Simulation summary

Co-Pd-Sn compound CoPdSn2 (space group No. 164) by HSE03+SOC => mean atomic volume 18.2 Å^3/atom